Formula  Space group  System  Method  Remark  Result
reaction AlH3* + CuI* → AlH3I* + Cu* on Al/Cu-terminated θ-CuAl2(101)  -  -  harmonic transition-state theory on rev-vdW-DF2  this method missed its lab check on barriers; further bonds break past the saddle  log10 of the forward reaction rate per site in s⁻¹ at unit coverages and 200 °C 9.3; log10 of the forward reaction rate per site in s⁻¹ at unit coverages and 300 °C 9.9; log10 of the forward reaction rate per site in s⁻¹ at unit coverages and 400 °C 10.2; base-10 logarithm of the per-site reverse rate constant in s⁻¹ at 300 °C and unit coverages 11.5
O vacancy with added 2 H near the interface of amorphous HfO2 on amorphous SiO2 (model 2)  -  0.3 Å into the a-HfO2 from interface 1  hybrid DFT (HSE06)  one site in one model; the passivant doesn't stay bonded at the defect; this method missed its lab check  one third of the trace of the 177Hf hyperfine tensor A, atom with the most spin, charge state +3 141.9 MHz
titanium monosilicide  No. 62  chemical (antisite) disorder, long-range order parameter S = 0.90 (S = 1 fully ordered, S = 0 fully random), ferromagnetic starting moments  DFT (PBEsol)  relaxed without spin  r.m.s. atomic displacement √⟨u²⟩ relative to the lattice sites 0.19 Å; largest principal strain against the perfect crystal at equal volume, in any cell, uncertain by up to 2 points 1.4 %
isolated Co adatom on Ta(110) whose top layer contains Zn at a fraction of 1/4  -  -  r²SCAN+rVV10  functionals disagree on its spin; the added element's arrangement is assumed  d(ad–Zn), shortest, most stable site 2.38 Å; had at the global-minimum site (zero at the clean surface's outermost atom) 1.35 Å; Bader charge at the most stable site -0.56 e; magnitude of the adatom's Hirshfeld magnetic moment (spin only) at the lowest-energy site 1.61 μ_B
low-k OSG hydrolysis in water with NH3 assisting (cluster Si(OH)F2-CH3, Si-C bond broken)  -  3 added explicit waters, c(etchant) = 1 mol/L, along the associative path  r²SCAN-D4/SMD//B3LYP-D4  this method missed its lab check  G_rel of the reactant complex (RC) at 25 °C, with the infinitely separated reactants set to zero 0.9 kJ mol⁻¹; relative Gibbs energy of TS1 (Si-O bond forming and H transfer, 25 °C, separated reactants taken as zero) 39.1 kJ mol⁻¹; G_rel of the intermediate (adduct, 25 °C, separated reactants as reference) 2.9 kJ mol⁻¹; Gibbs energy of the Si–C cleavage/H-transfer transition state (TS2) at 25 °C measured from the reactants at infinite separation 128.3 kJ mol⁻¹; relative Gibbs energy of the post-reaction complex (25 °C, separated reactants as zero) -91.1 kJ mol⁻¹
amorphous In-Zn-O with In:Zn = 2:1  -  O atom (of those within 4 Å) whose 1s level changes most at an O vacancy (charge +2)  r²SCAN with half a core hole  such values missed their lab check; a learned potential made the glass; some sites aren't minima in HSE06; some sites include a lasting rearrangement of the glass  1σ spread of the O K-edge absorption centroid over 35 sites 0.23 eV; O K-edge XAS centroid (528–548 eV, 1 eV broadening, calibrated to the measured ZnO peak), averaged over the 4 sites bonded to 2 In and 1 Zn 538.31 eV; O K-edge XAS centroid (528–548 eV, 1 eV broadening, calibrated to the measured ZnO peak), averaged over the 3 sites bonded to 2 In and 2 Zn 538.45 eV; normalized first moment of the O K-edge absorption spectrum over 528–548 eV (1 eV broadening, calibrated to the measured ZnO peak, 4-site average for O bound to 3 In) 538.36 eV; O K-edge XAS centroid (528–548 eV, 1 eV broadening, calibrated to the measured ZnO peak), averaged over the 9 sites bonded to 3 In and 1 Zn 538.25 eV; normalized first moment of the O K-edge absorption spectrum over 528–548 eV (1 eV broadening, calibrated to the measured ZnO peak, 12-site average for O bound to 4 In) 538.14 eV
amorphous In-Ga-O with In:Ga = 3:1  -  In atom (neighbours O at 2.14, 2.14, 2.16, 2.21, 2.22 and 2.25 Å; nearest metal In at 2.99 Å; 2.77 Å from the defect) at an O vacancy with one H 3.9 Å away (charge 0; as H on metal; the missing O was bonded to 1 In and 2 Ga; the metals nearest to the vacant site are Ga at 1.4 Å, In at 2.2 Å, In at 2.5 Å, In at 2.6 Å and In at 3.6 Å)  LAK on r²SCAN geometries  not checked against measurements; a learned potential made the glass; the isotropic part lacks core polarization; this form is never the stable one in HSE06  ¹¹⁵In hyperfine tensor average (Axx + Ayy + Azz)/3 45.1 MHz; ¹¹⁵In hyperfine coupling tensor principal component (smallest in magnitude) 41.8 MHz; ¹¹⁵In HFCC (intermediate-magnitude principal component) 42.4 MHz; ¹¹⁵In A-tensor principal value (largest by absolute value) 51.0 MHz
HfZrO4  P21  Li on Hf's site, an ordered alloy  hybrid DFT (HSE06)  -  nearest-neighbor Li-O distance (charge state +1) 1.92 Å; Li off-site displacement, q = +1 0.53 Å; nearest-neighbor Li-O distance (charge state 0) 1.86 Å; Li off-site displacement, q = 0 0.52 Å; nearest-neighbor Li-O distance (charge state -1) 1.94 Å; Li off-site displacement, q = -1 0.33 Å
ionization of the monoanion [TeO(C6H4O2)(OH)3]⁻ to the dianion [TeO2(C6H4O2)(OH)2]²⁻ and H⁺ in aqueous media  -  ligand, in any protonation state: catecholate  ωB97M-V/SMD//B3LYP-D4 with no outer waters and a literature proton hydration energy  this method missed its lab check; the method's mean absolute error on like measurements is 4.1 log units  negative base-10 logarithm of the acid dissociation constant at 25 °C 11.8; standard-state reaction Gibbs free energy (25 °C) 67.4 kJ mol⁻¹
hexagonal lanthanum sesquioxide  -  O self-interstitial neighboring a Si-on-La substitution, charge +2, spin 1/2, about Cs symmetry, nucleus: Si with 4 O at 1.65 to 1.68 Å, part of the defect, 2.96 Å from the atom with the most spin  hybrid DFT (HSE06)  the isotropic part lacks core polarization  ²⁹Si principal hyperfine coupling constant (smallest in magnitude) 0.50 MHz; ²⁹Si principal hyperfine coupling constant (intermediate in magnitude) 1.73 MHz; ²⁹Si HF tensor principal value Aii (largest in magnitude) 1.76 MHz
amorphous phase of In-Ga-Zn-O with 3:1:1 cation stoichiometry  -  In atom (with a share of the trapped electrons; neighbours O at 2.18, 2.19, 2.29 and 2.58 Å; nearest metal Zn at 2.72 Å; 2.22 Å from the defect) at an O vacancy holding one H (charge -1; as H on metal; the missing O was bonded to 2 In and 2 Zn; nearest metals Zn at 1.9 Å, In at 2.2 Å, In at 2.3 Å, Zn at 2.3 Å and Zn at 3.0 Å)  LAK on r²SCAN geometries  such values missed their lab check, which had only other elements; a learned potential made the glass; it may ionize in a larger cell; metals trap two of the electrons, and in HSE06 such forms are almost never as stable as charge +1; the sign means little, as η is near 1  C_Q(¹¹⁵In) -331 MHz; EFG tensor asymmetry 0.87
transition state of the gas-phase protolysis MnCp2 + CH3CH2OH → Mn(CH3CH2O)Cp + CpH  -  sextet path  ωB97X-D3(BJ)  -  imaginary frequency ν‡ (absolute value) 1061 1/cm; Hirshfeld partial charge summed over the first reactant's atoms 0.09 e; total spin population on the atoms of the first reactant 4.89